Computed values

- LaCu3O4 (Pm-3n), at 4 GPa: r²SCAN volume per atom 12 Å³ per atom
- orthorhombic NiLaCd2 (No. 63), +1.5% strain applied along the [010] axis: r²SCAN average DOS within approximately ±0.2 eV of the Fermi level 0.456 states/eV per atom, E(ε) − E(0) 1.132 meV atom⁻¹, stress along the uniaxial loading direction (positive for tension) 1.317 GPa
- rhombohedral Hg3Cd5Se6Te2 (No. 160): MACE-MPA-0 (machine-learned potential) volume per atom 32 Å³ per atom
- orthorhombic Fe3C2 (No. 63): PBEsol density 7.686 g cm⁻³, average nearest-neighbor distance ⟨dNN⟩ 1.908 Å, unit-cell parameter a 2.770 Å, b 8.943 Å, c 6.682 Å, mean Fe-site bond distance (CN = 4) 1.974 Å
- V2TaC2 (C2/c): HSE06 elastic-constant Debye temperature TD 571.0 K
- monoclinic ScOI (scandium oxyiodide) (No. 12), (100)-plane biaxial strain: -3%, cell clamped out of plane: r2SCAN+D3(BJ) (remark: doubtful: two programs disagree under rVV10) E(ε) − E(0) 22.19 meV atom⁻¹
- rhombohedral Cr2HfC2 (No. 166): MS-PBEl (remark: doubtful: a missing or small moment may come from starting with too little spin, or none) average DOS within approximately ±0.2 eV of the Fermi level 0.782 states/eV per atom
- tetragonal NiGe2SeTe2 (No. 139), keeping the SnGe2SeTe2 lattice: r2SCAN+rVV10 theoretical band gap 0.0 eV
- SrCa4MgSe6 (C2/m): HSE06 theoretical minimum direct band gap 3.586 eV, median optical transition energy E_med 6.887 eV
- Hf5SSe5Te4 (P3m1): r2SCAN+D3(BJ) volume per atom 27 Å³ per atom
- orthorhombic Cu3V (No. 59): PET-OMat-S (machine-learned potential) softest optical mode frequency at q = 0 (negative if unstable) 70.59 cm-1
- Cu4AuSn (C2): HSE06 theoretical band gap 0.0 eV
- tetragonal Cu5Ag2 (No. 139): PET-OMat-S (machine-learned potential) formation enthalpy 0.1 eV per atom
- trigonal BeHgMgS3 (No. 156): PBEsol elastic-constant Debye temperature TD 259.6 K
- trigonal Hf4Si2CN (No. 164): optB86b-vdW volume per atom 15 Å³ per atom
- tetragonal Li2BaSiO4 (barium lithium orthosilicate) (No. 121), -2% biaxial strain parallel to (100): r2SCAN+rVV10 electron effective mass m* 0.60 mₑ